Calculated properties

Within GW (G₀W₀@r2SCAN), Sr2CaBN3 (P4/mmm, #123) is found to have a calculated smallest direct gap of 1.782 eV.

Within r2SCAN, NbNi2 (P63/mmc, #194) is found to have a density of states within about 0.4 eV of the Fermi level of 1.300 states/eV per atom.

Within HSE06, a (1 0 0)-oriented Sr2MgRhO6 surface (I4/m, #87) (5.5 Å film) (remark: not the ground state) is found to have a calculated band gap of 0.89 eV.

Ba4Mo2SO7 (C2/m, #12) was studied in PET-MAD-S 1.6 (machine-learned potential), where its transverse speed of sound in a polycrystal equals 2.749 km/s and its elastic Debye temperature equals 357.5 K.

The (100) surface of In2AlPSb2 (I-4m2) (4.4 Å film) was studied in LDA, where its ionization potential equals 5.04 eV.

ZrNbMn2 (P4/mmm, #123) was studied in optPBE-vdW, where its density of states within about 0.2 eV of the Fermi level equals 0.832 states/eV per atom, its mean Fermi velocity equals 3.744 10⁵ m/s, its spin polarisation near the Fermi level equals -18.52 % and its largest spin moment on one atom equals 0.216 μB.

Within HSE06, a neutral interstitial Li atom in RbNaIrF6 (P312, #149) (27-atom cell, from the pure elements) (remark: doubtful: it includes the strain energy of another functional's geometry) is found to have a formation energy of -3.01 eV.

Within r2SCAN, a neutral missing P atom (site 3 of 3) in Mg5P8 (C2/m, #12) (26-atom cell) is found to have a largest shift of a host atom of 0.257 Å.

Within HSE06, a (11-20)-oriented TaVMoC2 surface (R3m, #160) (4.5 Å film) is found to have a work function of 3.71 eV.

a (0 1 0)-oriented Ni3AgSn3 surface (Cm, #8) (6.1 Å film) was studied in r2SCAN+rVV10, where its calculated band gap equals 0.00 eV.

Within DSH, In substituting for Ca in brownmillerite-type Ca2Al2O5 (1 in 8) is found to have a calculated widest gap near the Fermi level of 2.945 eV, a calculated gap between filled and empty levels of 2.395 eV, a net spin moment of the cell of 1 μB and a largest spin moment on one atom of 0.269 μB.

The neutral O self-interstitial in Bi2InO4F (C2/m, #12) (24-atom cell, from the pure elements) was studied in HSE06, where its formation energy equals 2.10 eV.

The (110) surface of Hf4FeSi (P4/mcc) (9.0 Å film) was studied in LDA (remark: doubtful: it includes the strain energy of another functional's geometry), where its surface energy equals 2.19 J/m2.

Within r2SCAN+D3(BJ)-ATM, a neutral Ga-on-N antisite (site 2 of 7) in Ga6AlN7 (Cm, #8) (28-atom cell, from the pure elements) is found to have a formation energy of 7.23 eV.

Within PBEsol, Hf3Ti2C2N3 (R-3m) is found to have a density of states within about 0.4 eV of the Fermi level of 0.293 states/eV per atom.

Pt substituting for Ru in BaLaRu2Ge2 (P4mm, #99) (1 in 8) was studied in AM05 (remark: doubtful: it includes the strain energy of another functional's geometry), where its substitution energy equals -0.80 eV.

A neutral Cs vacancy (site 2 of 3) in Cs3RbTe2 (P-4m2) (24-atom cell, from the pure elements) was studied in HSE06 (remark: doubtful: it includes the strain energy of another functional's geometry), where its formation energy equals 2.83 eV.

a (11-20)-oriented Ba2Pt2Al surface (R-3m, #166) (8.7 Å film) was studied in SevenNet-0 (machine-learned potential), where its surface energy equals 0.40 J/m2.

Within r2SCAN, a (1 0 0)-oriented GdTe2 surface (P4/nmm, #129) (11.0 Å film) is found to have a work function of 5.18 eV.

Within r2SCAN+rVV10, a (1 1 0)-oriented Ti4NiZn surface (P4/mmm, #123) (4.2 Å film) is found to have a work function of 4.12 eV.

Ga2SSeTe (Cm, #8) was studied in LDA (remark: doubtful: it includes the strain energy of another functional's geometry), where its formation energy equals -0.46 eV/atom.

The (11-20) surface of Ga2PSb (P3m1) (6.1 Å film) was studied in LDA, where its ionization potential equals 5.24 eV.

Within PBEsol, the (010) surface of Ba2SrSn2Sb4 (C2/m) (8.0 Å film) is found to have a work function of 3.43 eV.

Within r2SCAN+D3(BJ), Mo2Se3Te (P-6m2, #187) is found to have a lattice constant a of 3.357 Å and a lattice constant c of 26.56 Å.